First-principles data

Task: estimate the HSE result for a hydrogen-for-sulfur substitution (H_S) in 1T-HfS2 (remark: a less sure level; may be too deep; this method missed its lab check).
Answer: (+/0) charge transition level below the CBM 0.13 eV

Q: What does r2SCAN+rVV10 on rescaled r2SCAN geometries give for Cl trapped at a vacancy of Pt in PtAl2 (Fm-3m) (Cl next to 8 Al) (remark: not checked against measurements; the lowest interstitial has a host atom off its site, which may take a high barrier to reach; in the undisturbed crystal it would dissolve less, bind to vacancies much more strongly and perhaps move faster)?
A: The ZPE-uncorrected E_bind(Cl_i–vacancy) with attraction taken as positive is 2.14 eV and the E_b(Cl–vacancy) for interstitial Cl (positive = bound, incl. r²SCAN ZPE) is 2.14 eV.

Task: estimate the HSE06 on r2SCAN geometries result for an O atom (bonded to 3 Ga; 2.58 Å from the defect) at an O vacancy with two H 2.2 and 4.7 Å away (charge +2; as one H on metal and a hydroxyl; the missing O was bonded to 2 In, 1 Ga and 1 Zn; the metals nearest to the vacant site are Zn at 2.0 Å, Ga at 2.1 Å, In at 2.5 Å, In at 2.9 Å and Ga at 3.2 Å) in a-InGaZnO (In:Ga:Zn = 1:2:1) (remark: such values missed their lab check; a learned potential made the glass).
Answer: C_Q (e²qQ/h) of ¹⁷O 5.55 MHz

Task: estimate the PBEsol on HSE06 geometries result for a magnesium-for-silicon substitution neighboring a boron-for-silicon substitution (Mg_Si–B_Si) in 4H-CSi (4H polytype, charge 0, spin 3/2, on the quasi-cubic site of Si and the quasi-cubic site of Si, about C1 symmetry, nucleus: Mg with 4 C at 2.12 to 2.16 Å, part of the defect, 2.12 Å from the atom with the most spin) (remark: the ground state is unsure; the isotropic part lacks core polarization).
Answer: ²⁵Mg isotropic hyperfine coupling constant 1.35 MHz and anisotropic ²⁵Mg hyperfine coupling constant b (A∥ = a + 2b) -0.48 MHz

Task: estimate the transition-state theory on rev-vdW-DF2//r2SCAN+rVV10 result for the reaction AlCl3(g) → AlCl2* + Cl* (dissociative adsorption; the two halves go to the two atoms of one dimer) at whichever two nearby dimer atoms give the lowest path (bare Ge and bare Ge) on clean Ge(001)-2x1 (lateral cell area of 2.56 nm²) (remark: r2SCAN+rVV10 missed its lab check on barriers; the saddle may be that of another motion).
Answer: common logarithm of the rate constant in s⁻¹ for the adsorbed reactant to cross the barrier at 300 °C 8.3, common logarithm of the rate constant in s⁻¹ for the adsorbed reactant to cross the barrier at 400 °C 8.9 and common logarithm of the rate constant in s⁻¹ for the adsorbed reactant to cross the barrier at 500 °C 9.4

Task: estimate the TASK on r2SCAN+rVV10 geometries result for a ferroelectric Pca2_1 HfO2(001) film sandwiched between Mo(110) electrodes under short-circuit conditions (body-centred cubic Mo strained onto a film of 10 cation planes, atomically abrupt contacts, single-domain state, zero of polarisation at cubic fluorite) (remark: the same calculation in r2SCAN+rVV10 missed its lab check; includes any change in the interface's bonding).
Answer: change in electron Schottky barrier height on polarization reversal (P away from minus toward the electrode) -0.48 eV

Q: What does HSE give for hydrogen at an interstitial site neighboring a silicon monovacancy (H_i–V_Si) in quartz (O2Si) (P3_221, trigonal) (net spin moment: 2 μB for charge +1, 1 μB for charge 0)?
A: The (+/0) charge transition level above the VBM is 2.36 eV and the (+/0) charge transition level below the CBM is 5.46 eV.

Q: What does r2SCAN+rVV10//rev-vdW-DF2 give for the surface reaction Ir(CH2CHCH2)3* + O* ⟶ Ir(CH2CHCH2)2(CH2CHCH)* + OH* on the Ir(100) slab (remark: the same calculation in rev-vdW-DF2 missed its lab check; a lower path, on which other bonds change too, may exist)?
A: The ΔE‡ from the separately adsorbed reactants is 0.27 eV.

Task: estimate the GGA-PBEsol result for a kink on the close-packed B-type step (triangular microfacet) on the (111) surface of cubic Co (Fm-3m, cubic) (unreconstructed, from vicinal (13 15 7), kink spacing 8.6 Å, terrace width 7.1 Å, averaged over Co atoms with coordination number 7 (cutoff 2.94 Å)).
Answer: outward relaxation perpendicular to the vicinal surface relative to the bulk-terminated position -0.11 Å, average change from bulk in the lengths of bonds to neighboring atoms -2.2 %, mean energy of the filled d states (E_F set to zero) -2.00 eV and atomic magnetic moment 1.79 μB

Task: estimate the r2SCAN with a full core hole result for an O atom (neighbours Ga at 1.89 Å (which has 4 O), Ga at 1.95 Å (5 O), In at 2.11 Å (6 O)) in a-In-Ga-O (cation ratio In:Ga = 2:1) (no defects, quench #8, broadening = 1 eV, energy calibrated to expt. ZnO peak) (remark: such values missed their lab check; a learned potential made the glass).
Answer: photon energy at which the O K-edge absorption cross section first reaches 0.25 Mb 532.86 eV, center of gravity of the O K-edge absorption from 528 to 548 eV 538.50 eV, E_peak (O K-edge XAS, peak 1 of 2) 535.1 eV and O K-edge XAS peak position (peak 2 of 2) 546.3 eV

Q: What does binary-encounter-Bethe (BEB) theory on Hartree-Fock orbitals with an ωB97M-V threshold give for gaseous Nb(NH2)3 (name: triamidoniobium) (remark: not checked against measurements)?
A: The total electron-impact ionization cross section at 8 eV is 0.215 Å².

Q: What does r2SCAN on HSE06 geometries give for Al on Si's site next to Si on N's site in beta-Si3N4 (P63/m) (charge +1, spin 1/2, on the N site with 3 Si at a mean 1.73 Å, about C1 symmetry, nucleus: Si with 3 N at 1.70 to 1.73 Å and 1 Si at 2.21 Å, 2.21 Å from the atom with the most spin) (remark: this charge is never the stable one)?
A: The integrated spin magnetization in the atom's Voronoi volume is 0.030 electrons.

Q: What does rev-vdW-DF2 give for an ordered monolayer of the phosphonic acid C18H39O3P (R-PO(OH)2 → RPO3H* + ½ H2, R = octadecyl) on clean Pt(111) single-crystal surface (grafting density 3.75 molecules/nm², 1 per simulation cell)?
A: The N_gauche in the tails is 0 per cell, the mean number of adsorbate–substrate bonds is 2 per molecule and the mean bond length between adsorbate O and surface Pt is 2.17 Å.

Q: What does ωB97M-V/SMD//B3LYP-D4 give for F⁻-induced Ga–N bond scission in the GaN model cluster Ga(OH)F(H2O)-NHGa(OH)2(H2O) in water (extra explicit waters: 3, etchant: 1 M, path: new group binds to the metal first) (remark: this method missed its lab check; includes the metal's uptake of water; the metal may hold too few waters; forms with a further bridge, which can be much lower, were left out)?
A: The free energy of the pre-reaction complex with respect to the isolated reactants at 25 °C is 9.2 kJ mol⁻¹, the ΔG‡(TS1) vs. separated reactants (Ga–F formation, 25 °C) is 19.7 kJ mol⁻¹, the ΔG of the intermediate vs. separated reactants (bond intact, new ligand other than H2O on the metal, 25 °C) is -8.6 kJ mol⁻¹, the Gibbs energy at 25 °C of the second transition state, where the gallium–nitrogen bond breaks, referenced to infinitely separated reactants is 43.3 kJ mol⁻¹ and the G_rel of the product complex (25 °C, reference: infinitely separated reactants) is -26.0 kJ mol⁻¹.

Task: estimate the ωB97M-V/C-PCM//B3LYP-D4 result for the aqueous cleavage of the Si-Si bond of SiF2-Si on an edge of a ten-atom cage cut from silicon and capped with H, as on a (100) face (a cluster model of silicon) by HF2⁻ with NH4⁺ (3 further explicit waters, etchant at 1 mol/L, its parts already together, associative path) (remark: this method missed its lab check; the change with temperature is unreliable).
Answer: base-10 logarithm of the per-bond Eyring rate in s⁻¹ at 80 °C and a pre-associated etchant concentration of 1 mol L⁻¹ 3.2

Q: What does r2SCAN+rVV10 on rev-vdW-DF2 geometries give for an ordered monolayer of the thiol C11H24S (R-SH → RS* + ½ H2, R = undecyl) on clean Ta(110) single-crystal surface (grafting density 3.72 molecules/nm², 2 per simulation cell) (remark: not checked against measurements)?
A: The monolayer formation energy per molecule from the uncoated substrate and the vapor (negative values favorable) is -3.97 eV and the substrate workfunction (WF) before SAM deposition is 5.01 eV.